[PBE] full-Heusler Co₂MnGa: mean density of states in a window of roughly ±0.2 eV centred on EF = 0.589 states/eV per atom, average Fermi velocity = 2.017 10⁵ m/s, spin polarization around the Fermi energy = 68.17 %, maximum site-projected spin moment = 2.740 μ_B [experimental value: ordered moment 3 μB (L21, for Mn)]
[SCAN] Pt₄S₃Se₅ (P3m1, No. 156), P3m1 order with 38% unlike pairs: computed electronic band gap = 0.00 eV
[PBE0@PBE] InAl₂N₃ (P3m1, No. 156), -4.5% biaxial strain in the (0001) plane, other dimensions held: computed smallest direct gap = 2.951 eV
[PBEsol] WGeSi (Cm, No. 8), +2% uniaxial strain along [010]: mean density of states in a window of roughly ±0.2 eV centred on EF = 0.156 states/eV per atom, energy relative to the unstrained structure = 7.116 meV atom⁻¹, uniaxial tensile stress (negative in compression) = 8.027 GPa